## stannite-type Cu2HgGeTe4(112) slab
RPBE results
adsorption energy of H by RPBE: -0.21 eV
adsorption energy of CO by RPBE: -0.54 eV
adsorption energy of H less that of CO by RPBE: 0.33 eV